According to rev-vdW-DF2//r2SCAN+rVV10, the reaction AsH3(g) → AsH2* + H* (dissociative adsorption; AsH2 goes to the Ge atom and H to the Sn atom) at neighbouring atoms of two dimers in one row (bare Ge and bare Sn) on clean Ge(001)-2×1 (2.56 nm² cell) (remark: r2SCAN+rVV10 missed its lab check on barriers; the adsorbed state is at another site) has an activation energy with respect to the adsorbed reactant of 0.65 eV.
At the rev-vdW-DF2//r2SCAN+rVV10 level, the reaction Ge (second layer) + Si (top layer) → Ge (top layer) + Si (second layer) (direct exchange between the top two layers; the two bonded atoms swap places directly, with no adatom or vacancy to help) on biaxially strained (+1.5%) clean Si(001)-(2×1) (2.44 nm² supercell) (remark: not checked against measurements; a bare dimer is flat rather than buckled in some state; a higher saddle may lie on the way; its electronic state is in doubt; on this stretched face a flat dimer may be lower) shows an energy barrier of 1.58 eV and a reverse activation energy of 1.93 eV.
At the r2SCAN+rVV10 level, the reaction O-H* + O-Hf(OH)3* → (O)2Hf(OH)2* + H2O (condensation; following O-H* + HfCl4 → O-HfCl3* + HCl and then O-HfCl3* + H2O → O-HfCl2(OH)* + HCl and then O-HfCl2(OH)* + H2O → O-HfCl(OH)2* + HCl and then O-HfCl(OH)2* + H2O → O-Hf(OH)3* + HCl; the grafted Hf is bonded to one O and one OH of the surface) on OH-covered a-SiO2 with 4.1 OH nm⁻² (1.45 nm² supercell) (remark: not checked against measurements; may be largely strain; one patch of a glass that a learned potential made) shows an energy barrier of 0.40 eV, a backward barrier from the adsorbed products of 0.46 eV and an effective energy barrier including the desorption step (largest climb from any state to any later state) of 0.57 eV.
According to ωB97M-V//r2SCAN+rVV10, the reaction MoCl4* + H2 → MoHCl3* + HCl on hydroxylated monoclinic ZrO2(-111), with 4.5 bridging OH per nm², carrying the product of MoCl5 → MoCl4* + Cl* (surface cell area 1.33 nm²) (remark: not checked against measurements; an unconfirmed saddle; the precursor's own reaction is doubtful; the reference surface relaxed to a lower form) has an energy barrier with respect to the adsorbed state of 1.82 eV and a TS energy relative to separated reactants of 1.68 eV.
At the PBE0-D3(BJ) on r2SCAN+rVV10 geometries level, the reaction Ge-O + HF → Ge-F + H-O of one molecule with one Ge-O bond in GeO2 in the amorphous state (at the bond with the lowest TS energy found) (remark: barely checked against measurements; a learned potential made the glass; probably about 0.2 eV too low, to judge by coupled cluster on molecules; the attacked bond doesn't fully break) shows an activation energy relative to the molecule's lowest-energy state next to the bond of 0.49 eV.
At the r2SCAN+rVV10 level, the etch step (*Ge)3GeCl + NH3(g) → (*Ge)3Ge(NH2) + HCl(g) (NH3 replacing Cl) on (111)-oriented germanium in which every top surface atom carries one Cl atom (cell area 1.25 nm²) (remark: this method missed its lab check on barriers; other bonds change too) shows a reaction barrier measured from the adsorbed initial state of 0.68 eV, a barrier height relative to the separated reactants of 0.54 eV, a reverse activation energy from an intermediate of 0.42 eV and an overall Ea (max. rise from any state to a later one, incl. desorption) of 0.73 eV.
At the ωB97M-V//r2SCAN+rVV10 with a CCSD(T) cluster correction level, the reaction Si2H6(g) + H* → Si2H5* + H2(g) (exchange with a surface group; the molecule's Si atom gives one of its own H atoms to the leaving group, and takes the surface's) at a surface Si atom on Si(001) surface with a 2×1 surface unit cell and H termination (2.36 nm² supercell) (remark: not checked against measurements) shows an activation energy with respect to the adsorbed reactant of 2.40 eV, a transition state energy with respect to the isolated reactants of 1.92 eV, a backward barrier from the adsorbed products of 2.34 eV and an effective energy barrier including the desorption step (largest climb from any state to any later state) of 2.40 eV.
At the r2SCAN+rVV10 level, the etch step (*N)2SiF2 + HF(g) + NH3(g) → (*N)SiF3 + *NH + NH3(g) (HF breaking the Si-N back bond, with NH3 as the proton's relay; once the site has reacted with 1 HF) on (10-10) surface of β-Si3N4 with 4.5 NH2 nm⁻² and 4.5 NH nm⁻² (1.32 nm² supercell) (remark: this method missed its lab check on barriers; a higher saddle may lie on the way; a lower path may exist; the saddle covers only part of the step) shows a reaction barrier with respect to the adsorbed reactant of 1.02 eV, a TS energy relative to separated reactants of -0.45 eV and a backward barrier from the adsorbed product state of 1.09 eV.
According to optB88-vdW//r2SCAN+rVV10, the reaction MoCl5 → MoCl5* (between the inhibitors) at a full inhibitor layer of trimethoxy(propyl)silane (bound by Si(nPr)(OMe)3 → SiC6H15O3* + ½ H2; 1.8 per nm²) on clean (111) facet of Pt (surface cell area 1.67 nm²) (remark: not checked against measurements; the adsorbed precursor is ionized, so this holds only at about one per cell; the inhibitors move aside, over an unknown barrier; the top may be a constrained point on the way into the layer) has an energy barrier with respect to the adsorbed state of 0.45 eV.
At the r2SCAN+rVV10 level, the reaction O-H* + AlEt3 → O-AlEt2* + C2H6 (first ligand exchange) on hydroxylated α-Al2O3(0001), with 15.3 bridging OH per nm² (1.37 nm² cell) (remark: this method missed its lab check on barriers; a higher saddle may lie on the way) shows an activation energy with respect to the adsorbed reactant of 0.66 eV, a transition state energy with respect to the isolated reactants of -1.14 eV and a backward barrier from the adsorbed products of 1.53 eV.
According to r2SCAN+rVV10, the reaction SiCl2(g) + H* → SiHCl2* (insertion in a surface bond) at a surface Si atom on H-covered 4H-SiC(0001) (0.98 nm² cell) (remark: not checked against measurements) has an activation energy with respect to the adsorbed reactant of 0.69 eV, a transition state energy with respect to the isolated reactants of 0.36 eV, a reverse activation energy of 1.70 eV and an overall reaction barrier, maximum energy rise from any state to a subsequent state of 0.69 eV.
According to RPBE//r2SCAN+rVV10, the etch step CF4(g) → CF3 (on 1 O) + F (on 1 Ga and 1 Zn) (CF4 breaking its C-F bond) on bare amorphous InGaZnO4 (1.16 nm² cell) (remark: not checked against measurements; one patch of a glass that a learned potential made) has a reaction barrier measured from the adsorbed initial state of 2.04 eV, a barrier height relative to the separated reactants of 2.29 eV, a reverse activation energy of 3.12 eV and an effective barrier (largest energy rise from an earlier to a later state along the pathway) of 2.29 eV.
At the rev-vdW-DF2//r2SCAN+rVV10 level, the reaction aniline → NHPh* + H* (by N-H scission) on clean (110)-oriented RuO2 surface (surface cell area 1.18 nm²) (remark: r2SCAN+rVV10 missed its lab check on barriers; its electronic state is in doubt; r2SCAN+rVV10's magnetism here may be an artefact) shows an energy barrier with respect to the adsorbed state of 0.32 eV and a TS energy relative to separated reactants of -1.99 eV.
At the RPBE//r2SCAN+rVV10 level, the reaction AlCl3(g) + H* → AlCl2* + HCl(g) (exchange with a surface group; the molecule's Cl atom bonds to the surface group's H atom, and the rest of the molecule stays on the surface) at a surface N adatom on H-covered AlN(0001)-2×2 with N adatoms (1.00 nm² cell) (remark: not checked against measurements; no saddle was found) shows an activation energy with respect to the adsorbed reactant of 1.42 eV.
According to r2SCAN+rVV10, the reaction InMe3 → InMe2* + Me* (InMe3 = trimethylindium) on clean (100)-oriented TiN surface (surface cell area 1.16 nm²) (remark: this method missed its lab check on barriers; a structure isn't fully relaxed) has an energy barrier with respect to the adsorbed state of 0.64 eV and a TS energy relative to separated reactants of -0.85 eV.
According to r2SCAN+rVV10, the reaction As (adatom) + Si (top layer) → As (top layer) + Si (adatom) (an adatom's exchange into the top layer) on clean Si0.5Ge0.5(001)-(2×1) surface, pseudomorphically strained to Si (−2.0% strain) (2.36 nm² supercell) (remark: not checked against measurements; one random arrangement of the alloy) has an energy barrier of 1.08 eV and a reverse activation energy of 0.87 eV.
According to r2SCAN+rVV10, the reaction Mg(C5H5)2(g) → MgC5H5* + C5H5* (dissociative adsorption; MgC5H5 goes to the Ga atom and C5H5 to the N atom) at two bonded surface atoms (bare Ga and bare N) on bare GaN(11-20) (1.14 nm² supercell) (remark: this method missed its lab check on barriers; a higher saddle may lie on the way; a lower path may exist; crowded by its periodic images; one fragment hasn't reached its own site; the saddle covers only a later part of the step; the saddle covers only part of the step) has a forward barrier from the beginning of the reaction path of 1.24 eV, a transition state energy with respect to the isolated reactants of -0.47 eV, a reverse activation energy of 0.83 eV and an overall reaction barrier, maximum energy rise from any state to a subsequent state of 1.24 eV.
At the rev-vdW-DF2//r2SCAN+rVV10 level, the etch step *NbF2 + *F → NbF3(g) (the Nb is an adatom, and takes F from the terrace) on Nb(110) with 7.3 F per nm² on its terrace (1.23 nm² cell) (remark: not checked against measurements) shows a reaction barrier of 0.66 eV and a backward barrier from the adsorbed product state of 0.04 eV.
At the r2SCAN+rVV10 level, the reaction Hf(NMe2)4 → C8H23HfN4* + H* (by C-H scission; Hf(NMe2)4 = tetrakis(dimethylamido)hafnium) on clean (110) facet of Mo (surface cell area 1.12 nm²) (remark: this method missed its lab check on barriers) shows an energy barrier with respect to the adsorbed state of 0.47 eV and a TS energy relative to separated reactants of -3.25 eV.
According to ωB97M-V//r2SCAN+rVV10, the reaction Si2H6(g) + H* → SiH3* + SiH4(g) (exchange with a surface group; the molecule's Si atom gives one of its own H atoms to the leaving group, and takes the surface's) at a surface Si atom on strained Si0.75Ge0.25(001)-(2×1):H, lattice-matched in plane to Si (strain −1.0%) (2.36 nm² supercell) (remark: not checked against measurements; one random arrangement of the alloy) has an activation energy with respect to the adsorbed reactant of 1.94 eV, a transition state energy with respect to the isolated reactants of 1.44 eV, a backward barrier from the adsorbed products of 1.98 eV and an effective energy barrier including the desorption step (largest climb from any state to any later state) of 1.94 eV.
According to ωB97M-V//r2SCAN+rVV10, the reaction O-[C4H12NSi]* + Hf(NEtMe)4 → O-Hf(NEtMe)3* + [C4H12NSi]NEtMe (Hf(NEtMe)4 = tetrakis(ethylmethylamido)hafnium) at a full inhibitor layer of bis(dimethylamino)dimethylsilane (bound by SiMe2(NMe2)2 + H* → SiC4H12N* + C2H7N; 1.7 per nm²), less one molecule per cell, on amorphous HfO2 with 6.7 OH per nm² (1.19 nm² cell) (remark: not checked against measurements; crowded by its periodic images; from a constrained structure, not a true saddle; one patch of a glass that a learned potential made) has an energy barrier with respect to the adsorbed state of 1.27 eV.
At the HSE06-D3(BJ)//r2SCAN+rVV10 level, the reaction SiMe3(NMe2) → SiMe3* + NMe2* (dissociative adsorption) on clean (001) facet of monoclinic WO3 (1.08 nm² supercell) (remark: r2SCAN+rVV10 missed its lab check on barriers; the path was followed in a higher electronic state) shows an activation energy with respect to the adsorbed reactant of 2.07 eV, a transition state energy with respect to the isolated reactants of 1.03 eV and an overall reaction barrier, maximum energy rise from any state to a subsequent state of 2.07 eV.
According to RPBE//r2SCAN+rVV10, the etch step CF4(g) → CF3 (on 1 Cu) + F (on 2 Cu) (CF4 breaking its C-F bond) on (100)-oriented copper with a clean surface (1.01 nm² supercell) (remark: not checked against measurements) has a reaction barrier with respect to the adsorbed reactant of 1.76 eV, a TS energy relative to separated reactants of 1.93 eV, a reverse activation energy of 1.31 eV and an overall activation energy, taken as the largest climb from any state to a later one of 1.93 eV.
According to RPBE//r2SCAN+rVV10, the etch step *NiF + *F → NiF2(g) (the Ni is an adatom, and takes F from the terrace) on NiAl(110) with 4.3 F per nm² on its terrace (0.92 nm² supercell) (remark: not checked against measurements; a higher saddle may lie on the way) has a reaction barrier of -0.18 eV and a backward barrier from the adsorbed product state of -0.06 eV.
According to RPBE//r2SCAN+rVV10, the reaction Et2S → C4H9S* + H* (by C-H scission; Et2S = diethyl sulfide) on clean (0001) facet of Ru (surface cell area 1.01 nm²) (remark: r2SCAN+rVV10 missed its lab check on barriers) has an energy barrier with respect to the adsorbed state of 0.66 eV and a TS energy relative to separated reactants of -0.14 eV.
At the r2SCAN+rVV10 level, the reaction [C2H3O2]* + MoCl5 → Cl* + [C2H3O2]MoCl4* at a full inhibitor layer of acetic acid (bound by AcOH → C2H3O2* + ½ H2; 7.4 per nm²), less one molecule per cell, on clean (110) facet of W (surface cell area 1.48 nm²) (remark: not checked against measurements; from a constrained structure, not a true saddle; the adsorbed precursor is ionized, so this holds only at about one per cell; the true top may be higher) shows an energy barrier with respect to the adsorbed state of 2.90 eV.
According to r2SCAN on r2SCAN+rVV10 geometries, the reaction Al-O + H2O → Al-OH + H-O of one molecule with one Al-O bond in MgAl2O4 in the amorphous state (one representative bond, d(Al–O) = 1.78 Å, forming ∠Al–O–Al = 112° and 117°, attacked Al bound to 4 O, leaving O to 3 Al) (remark: barely checked against measurements; a learned potential made the glass; other bonds change too; probably about 0.2 eV too low, to judge by coupled cluster on molecules; the search is unsure in glasses with a metal; includes the molecule's move from another atom, where it may react more easily; the attacked bond doesn't fully break; a higher saddle may lie on the way) has an activation energy relative to the molecule's lowest-energy state next to the bond of 1.28 eV.
According to r2SCAN+rVV10, the reaction AlHMe2 → AlMe2* + H* (dissociative adsorption) on bare Ir(111) (1.02 nm² cell) (remark: this method missed its lab check on barriers; a higher saddle may lie on the way; the saddle covers only a later part of the step; the saddle may be that of another motion) has a forward barrier from the beginning of the reaction path of 0.09 eV and a transition state energy with respect to the isolated reactants of -3.70 eV.
According to RPBE//r2SCAN+rVV10, the ligand transfer F* + SiCl2(CH3)2 → Cl* + SiFCl(CH3)2, which hands Cl to a top Zn atom (originally bonded to 4 F and 1 O) on fluorinated (10-10)-oriented wurtzite ZnO, fluorine areal density 11.9×10¹⁴ cm⁻² (1.34 nm² supercell) (remark: r2SCAN+rVV10 missed its lab check on barriers; a higher saddle may lie on the way; the surface is metastable, as it has a lower form) has a reaction barrier with respect to the adsorbed reactant of 0.64 eV, a TS energy relative to separated reactants of 1.10 eV, a backward barrier from the adsorbed product state of 1.83 eV and an overall activation barrier including product desorption (maximum energy increase from any state to a subsequent one) of 1.10 eV.
At the rev-vdW-DF2//r2SCAN+rVV10 level, the reaction Cl* + H* → HCl(g) (recombinative desorption) at neighbouring atoms of two dimers in one row (Si-Cl and Si-H) on otherwise H-covered Si(001)-2×1, with one As atom in the nearest like top site that isn't bonded to the site (no H on As, 2.36 nm² cell) (remark: r2SCAN+rVV10 missed its lab check on barriers) shows an energy barrier of 2.74 eV, a backward barrier from the adsorbed products of -0.09 eV and an effective energy barrier including the desorption step (largest climb from any state to any later state) of 3.09 eV.
According to r2SCAN+rVV10, the reaction Si-N + H2S → Si-SH + H-N of one molecule with one Si-N bond in a-SiN:H with 20 at.% H (Si44N62H26 model) (at one 1.79 Å bond picked for a low transition state, for a low product and as typical, with the attacked Si bonded to 1 H and 3 N, and the leaving N to 1 H and 2 Si at angles of 109° and 136° to the bond) (remark: barely checked against measurements; the glass is a bond-switching model; probably about 0.2 eV too low, to judge by coupled cluster on molecules) has an activation energy relative to the molecule's lowest-energy state next to the bond of 0.18 eV.